Calculated properties

Sb3NS3 (P63/m, No. 176) / r2SCAN+rVV10 / field gradient Vzz (Sb) -30.0 ×10²¹ V/m² / field gradient's asymmetry (Sb) 0.16 / quadrupole coupling size (Sb) 394 MHz / highest NQR line (Sb) 118 MHz / field gradient Vzz (N) -5.35 ×10²¹ V/m² / field gradient's asymmetry (N) 0.00
monoclinic Ba2TiO4 / DFT-r2SCAN / field gradient Vzz (Ti) 2.17 ×10²¹ V/m² / field gradient's asymmetry (Ti) 0.37 / quadrupole coupling size (Ti) 13.0 MHz / highest NQR line (Ti) 2.74 MHz
TmHfF7 (P21, No. 4) / DFT-r2SCAN / field gradient Vzz (Hf) -5.25 ×10²¹ V/m² / field gradient's asymmetry (Hf) 0.87 / quadrupole coupling size (Hf) 428 MHz / highest NQR line (Hf) 84.2 MHz
ScRe2O6 (P21/c, No. 14) / DFT-r2SCAN / field gradient Vzz (Sc) 4.59 ×10²¹ V/m² / field gradient's asymmetry (Sc) 0.39 / quadrupole coupling size (Sc) 24.4 MHz / highest NQR line (Sc) 5.16 MHz / field gradient Vzz (Re) -9.67 ×10²¹ V/m² / field gradient's asymmetry (Re) 0.45
SrAg2ZrF8 (Pmmm, No. 47) / DFT-r2SCAN / field gradient Vzz (Zr) 9.98 ×10²¹ V/m² / field gradient's asymmetry (Zr) 0.95 / quadrupole coupling size (Zr) 42.5 MHz / highest NQR line (Zr) 11.3 MHz
Ca2CuGa6 (P-3m1, No. 164) / DFT-r2SCAN / field gradient Vzz (Ca) 1.17 ×10²¹ V/m² / field gradient's asymmetry (Ca) 0.00 / quadrupole coupling size (Ca) 1.16 MHz / highest NQR line (Ca) 0.248 MHz / field gradient Vzz (Cu) -0.71 ×10²¹ V/m² / field gradient's asymmetry (Cu) 0.00
RhTi2S4 (C2/m) / DFT-r2SCAN / field gradient Vzz (Rh) 4.18 ×10²¹ V/m² / field gradient's asymmetry (Rh) 0.69 / field gradient Vzz (Ti) -1.32 ×10²¹ V/m² / field gradient's asymmetry (Ti) 0.45 / quadrupole coupling size (Ti) 7.86 MHz / highest NQR line (Ti) 1.65 MHz
Ca2MnRhO6 (C2/m, No. 12) / r2SCAN+U / field gradient Vzz (Ca) -2.82 ×10²¹ V/m² / field gradient's asymmetry (Ca) 0.46 / quadrupole coupling size (Ca) 2.78 MHz / highest NQR line (Ca) 0.583 MHz / field gradient Vzz (Mn) 0.19 ×10²¹ V/m² / field gradient's asymmetry (Mn) 0.30
KNa4CuO2Se (P4/mmm, No. 123) / DFT-r2SCAN / field gradient Vzz (O) 3.69 ×10²¹ V/m² / field gradient's asymmetry (O) 0.00 / quadrupole coupling size (O) 2.28 MHz / highest NQR line (O) 0.685 MHz / field gradient Vzz (Se) 9.86 ×10²¹ V/m² / field gradient's asymmetry (Se) 0.00
NaZnVF6 (P-31c, No. 163) / r2SCAN+U / field gradient Vzz (Na) -0.061 ×10²¹ V/m² / field gradient's asymmetry (Na) 0.00 / quadrupole coupling size (Na) 0.153 MHz / highest NQR line (Na) 0.076 MHz / field gradient Vzz (Zn) 2.19 ×10²¹ V/m² / field gradient's asymmetry (Zn) 0.00
C17H15BrN2O2 (P-1) / r2SCAN+rVV10 / field gradient Vzz (Br) 74.5 ×10²¹ V/m² / field gradient's asymmetry (Br) 0.12 / quadrupole coupling size (Br) 556 MHz / highest NQR line (Br) 279 MHz
BaMgAl (Pnma, No. 62) / DFT-r2SCAN / field gradient Vzz (Ba) 8.75 ×10²¹ V/m² / field gradient's asymmetry (Ba) 0.59 / quadrupole coupling size (Ba) 49.9 MHz / highest NQR line (Ba) 26.4 MHz / field gradient Vzz (Mg) 0.10 ×10²¹ V/m² / field gradient's asymmetry (Mg) 0.93